Calculated properties

formula & space group & method & remark & enthalpy of mixing ΔH$_{mix}$ from the C2/m end members Zr$_2$WTiTe$_8$ and Hf$_2$WTiTe$_8$ [meV per atom] \\
\hline
HfZrWTiTe$_8$ & C2, monoclinic & PET-OMat-S (machine-learned potential) & doubtful: it includes the strain energy of another functional's geometry & -0.470 \\